First-principles data

Co4 Mn2 Pb1 Sn1 (space group P4/mmm); WC (remark: doubtful: it includes the strain energy of another functional's geometry); alloy formation enthalpy from the Fm-3m parent compounds MnCo2Sn and MnCo2Pb: 1.004 meV atom⁻¹
C1 N4 Si3 (space group Pm); HSE06; cell volume per atom: 10.5 Å^3/atom
A15 Nb3Si (space group Pm-3n), Sb substituting for Si, 1 in 8; HSE12s; mean density of states in a window of roughly ±0.4 eV centred on E_F: 0.869 states/eV per atom
Ir3 Ru3 V2 (space group Pm), point defect Va_Ir^0 (site 1 of 3), supercell of 32 atoms; r2SCAN+SOC; mean density of states in a window of roughly ±0.4 eV centred on E_F: 0.910 states/eV per atom
Ga1 In7 S2 Se6 (space group Pm), point defect Cl_S (site 2 of 2), 1 of 4 replaced; LDA (remark: doubtful: it includes the strain energy of another functional's geometry); substitutional energy: 0.45 eV
Mn3 Ni5 Pt2 (space group Pmmm); PBEsol; ΔE_f: -0.02 eV per atom
Al3 As1 P1 Sb1 (space group C222_1), point defect P_i^0, 24-atom supercell, elemental reference states; r2SCAN; formation energy: 2.79 eV
MgTi5 (space group P-6m2), (11-20) surface, 8.8 Å film; HISS (remark: doubtful: it includes the strain energy of another functional's geometry); E_surf: 1.81 J m⁻²